When Ti3PtS8 [No. 166] (biaxial ε∥ = +4.5%, (0001) plane) is calculated with HSE06+D3, the theoretical Eg^dir is 1.161 eV, the E_strained − E_unstrained is 33.54 meV per atom and the average in-plane stress (tensile positive) is 5.914 GPa.
We ran DFT-HSE06 on Hf2Ni2AlAs [No. 122] (uniaxially strained by +2% along [001], zero transverse strain) and found that its theoretical Eg^dir is 0.702 eV, its E_strained − E_unstrained is 4.961 meV per atom and its σ (uniaxial, tension positive) is 4.647 GPa.
When FeGaAl [No. 107] (pressurized to 2 GPa) is calculated with DFT-HSE06, the theoretical Eg^dir is 1.515 eV.
When Mg2Pb3GeSn2S8 [No. 12] (fixed Mg2Pb3GeSn2Se8 cell) is calculated with DFT-HSE06, the theoretical Eg^dir is 0.887 eV.
When ordered Cd0.6Hg0.4S [No. 44] is calculated with DFT (LDA), the theoretical Eg^dir is 0.273 eV.
We ran DFT (LDA) on C12H4Br4O2 [P21/c] (at 2 GPa) and found that its theoretical Eg^dir is 0.942 eV.
We ran HSE06+D3 on SeO2 [No. 9] and found that its theoretical Eg^dir is 4.817 eV and its directionally averaged hole effective mass (harmonic mean) is 2.466 m0.
When melilite-type Ca2MgSi2O7 is calculated with DD-PBE0, the theoretical Eg^dir is 8.371 eV and the median optical transition energy is 15.10 eV.
We ran HSE06+D3(BJ) on C2Cl4N3P [No. 63] (pressurized to 8 GPa) and found that its theoretical Eg^dir is 4.383 eV.
We ran TASK on B5AlN4P2 [R3] (+1% biaxial strain in the (0001) plane, other dimensions held) and found that its theoretical Eg^dir is 3.173 eV.
When GaSeBr7 [No. 7] (+2% strain applied along the [100] axis) is calculated with GW (G0W0 from PBEsol), the theoretical Eg^dir is 3.833 eV.
When CaCdPH [P63mc] (+2% biaxial strain in the (0001) plane) is calculated with DD-RSH-CAM, the theoretical Eg^dir is 2.020 eV.